Computed values

We ran scalar-relativistic r2SCAN on a free pair of neutral rhenium and lead atoms (lowest electronic state found, the interaction energy over the bare nuclei's repulsion) (remark: not checked against measurements) and found that its interatomic screening function at 0.45 Å separation is 0.0410, its interatomic screening function at 0.5 Å separation is 0.0316, its interatomic screening function at 0.6 Å separation is 0.0196, its interatomic screening function at 0.7 Å separation is 0.0128, its interatomic screening function at 0.8 Å separation is 0.00852 and its interatomic screening function at 0.9 Å separation is 0.00579. We ran a mean-field microkinetic model on RPBE//rev-vdW-DF2 (worse than guessing on published processes) on NiSi grown by thermal ALD on Ni/Si-terminated NiSi(111) with sequential pulses of Ni(Me-AMD)2 and then Si₂H₆ (doses: 10 Pa for 2 s then 100 Pa for 10 s, with 5 s purges, Me-amd: N,N'-dimethylacetamidinate) (remark: this model missed its lab check; growth from the precursor alone may be false; the precursor already loosens a ligand as it lands; the model has no sink for the precursor's carbon, so any that stays limits growth; saturation is unsure, as dense layers rebuild the surface; unlimited, CVD-like growth from an endless supply of gas, off the film's composition, with solid C favoured) and found that its net Ni GPC at 300 °C is 4.3 atoms/nm², its net Si GPC at 300 °C is 1.0 atoms/nm², its net Ni GPC at 400 °C is 920 atoms/nm² and its net Si GPC at 400 °C is 4.2 atoms/nm². We ran r2SCAN+rVV10 on the band of the antisymmetric C-H stretch of CH3 bonded to Si (6 modes per cell) at the reacting site after the step O-H* + SiMe3(NMe2) → O-SiMe3* + HNMe2 on Ge(100)-(2×1), with one OH and one H on each dimer, and every OH on the same side of the row (1.3 nm² cell) (remark: the product may have lower forms) and found that its intensity-weighted mean harmonic frequency is 3095 cm⁻¹, its Morse estimate of the anharmonic vibrational wave number is 2967 cm⁻¹ and its harmonic wavenumber with deuterium substituted for hydrogen is 2288 cm⁻¹. When the gas-phase dissociation Ge(OEt)4 → Ge(OEt)3 + OEt is calculated with B2GP-PLYP-D3(BJ)//ωB97X-D3(BJ) (remark: not checked against measurements; a structure keeps a stray imaginary mode), the BDE at 0 K is 3.97 eV. We ran LC-ωPBE-D3(BJ)/SMD//B3LYP-D4 on the aqueous cleavage of the Si-N bond of Si(OSiH3)3-NHSiH3 (a cluster model of silicon oxynitride) by HF with H3O⁺ (3 further explicit waters, etchant at 1 mol/L, its parts already together, associative path) (remark: this method missed its lab check; the change with temperature is unreliable; ωB97M-V's Si-N barriers are far below those from measured etch rates) and found that its decadic logarithm of the Eyring–Polanyi rate per bond in s⁻¹ at 80 °C with the pre-formed etchant complex at 1 mol dm⁻³ is 5.8. When the Cᵢ–Fᵢ pair in 4H-silicon carbide (4H polytype, charge -2, spin 1/2, about Cs symmetry, nucleus: Si with 5 C at 1.86 to 1.95 Å, 1.87 Å from the atom with the most spin) is calculated with DD-PBE0 on HSE06 geometries (remark: the isotropic part lacks core polarization), the isotropic ²⁹Si hyperfine parameter A_iso is 18.9 MHz and the b(²⁹Si) (A∥ = a + 2b) is 0.15 MHz. We ran r2SCAN+rVV10 on ZrO₂:(La,Ta) in the polar Pca2₁ phase, on 3.12% and 3.12% of cation sites respectively (stress-free, one quasi-random Zr30LaTaO64 cell) and found that its effective coordination of O atoms is 3.4 and its average bond distance of O to its bonded neighbors is 2.144 Å. We ran r2SCAN+rVV10 on the band of the O-H stretch of hydrogen-bonded OH bonded to Si (the lower in wavenumber of 2 such; one mode per cell) at the reacting site before the step O-Hf(C5H5)(NMe2)2* → O-HfH(C5H5)(NMe2)* + MeN=CH2 (earlier: HfCp(NMe2)3 binds at O-H and loses NMe2 as HNMe2) on α-cristobalite SiO2(101) with 4.9 single silanols per nm² (1.6 nm² cell) (remark: not checked against measurements) and found that its integrated IR absorption intensity per cell, polarised along the surface normal is 860 km/mol. When a shorted metal-ferroelectric-metal structure of Pca2_1 Hf₀.₅Zr₀.₅O₂(001) with Mo(110) as top and bottom electrodes (8 cation planes thick, ordered alloy, bcc Mo strained to fit the film, abrupt single-domain model, polarization counted from cubic fluorite, with 1/2 O removed and 1/2 F added for each outermost cation at its top interface, polarized toward the top interface, planes counted from the interface that the polarization points away from) is calculated with r2SCAN+rVV10 (remark: not checked against measurements), the local density of states at the Fermi energy in cation plane 1 is 0.092 per eV per cation, the local density of states at the Fermi energy in cation plane 2 is 0.0051 per eV per cation, the local density of states at the Fermi energy in cation plane 3 is 0.00026 per eV per cation, the local density of states at the Fermi energy in cation plane 4 is 2.3e-05 per eV per cation, the local density of states at the Fermi energy in cation plane 5 is 5.1e-05 per eV per cation and the local density of states at the Fermi energy in cation plane 6 is 0.00064 per eV per cation. When Ce-doped tetragonal HfO₂ (P42/nmc) with 12.5% of the cation sites substituted (clamped to the polar phase's (001) plane at +2% biaxial strain, in its own lowest orientation, one quasi-random Hf28Ce4O64 cell) is calculated with r2SCAN+rVV10 (remark: the tetragonal cell is distorted, and is tetragonal only on average), the Born effective charge Z* of Ce (average) is 5.42 e, the Born effective charge Z* of Hf (average) is 5.12 e and the Born effective charge Z* of O (average) is -2.58 e. When the jump of one host Zr atom into a neighboring Zr vacancy in ZrSi₂ (zirconium disilicide) [Cmcm, no. 63] (3.64 Å jump with fractional vector 0, -0.21, -0.5) is calculated with PBEsol + a wind-force scattering model (remark: the same calculation in r2SCAN missed its lab check; another atom leaves its site on the way; its sign is often wrong in transition metals), the electron-wind coefficient K = Z*_wind ρ for current along the jump (negative for a push along the electron flow) is 172 μΩ·cm. We ran HSE06 (partly with r2SCAN force constants) + T-matrix and Boltzmann transport on the Y_In defect in InAs (indium(III) arsenide) (neutral, 1e20 defects/cm³) (remark: the same calculation in r2SCAN missed its lab check) and found that its average defect scattering rate of 0.5 THz phonons from mass contrast alone is 0.0029 ns⁻¹, its average defect scattering rate of 1 THz phonons from mass contrast alone is 0.071 ns⁻¹, its average defect scattering rate of 1.5 THz phonons from mass contrast alone is 1.1 ns⁻¹ and its average defect scattering rate of 2 THz phonons from mass contrast alone is 4.0 ns⁻¹. We ran LC-ωPBE on three-coordinated Si defect (2 × N, 1 × O neighbors) near the interface of Si(001) with Si₂N₂O (3.5 Å into the amorphous Si2N2O from interface 1, total charge 0, reaction: Si• + HCl → Si-Cl + H) (remark: one path at one site in one model; an end point may not be fully relaxed; the path dips below its start; not checked against measurements) and found that its EIS − E(DB⁰) − E(HCl, gas) is 1.21 eV. We ran HSE06-D3(BJ)//r2SCAN+rVV10 on bis(cyclopentadienyl)dimethylhafnium adsorbed on amorphous HfO₂ surface with an OH density of 6.7 nm⁻² (1.19 nm² cell) (remark: not checked against measurements; one patch of a glass that a learned potential made) and found that its adsorption energy of the intact molecule, negative when bound is -1.51 eV. We ran DFT (r2SCAN) on an O atom (bonded to 2 In and 2 Zn; to 2 In and 1 Zn without the defect; 2.86 Å from the defect) at interstitial H (charge -1; as H on metal; nearest metals In at 1.7 Å, In at 3.0 Å, Ga at 3.2 Å, In at 3.3 Å and Zn at 3.6 Å) in InGaZnO₄ (amorphous, low density, 4.75 g/cm³) (remark: such values missed their lab check; a learned potential made the glass; usually not the lowest form at this charge) and found that its ¹⁷O quadrupolar coupling constant C_Q is 5.12 MHz and its quadrupole asymmetry parameter η is 0.78. When a stack of MoS2, MoS2 and WS2 (bottom to top) in AbA BcB CaC stacking (sites lettered from the bottom, anions in capitals, strained to a common lattice) is calculated with rev-vdW-DF2 with spin-orbit coupling (remark: not checked against measurements), the calculated electronic band gap is 1.01 eV.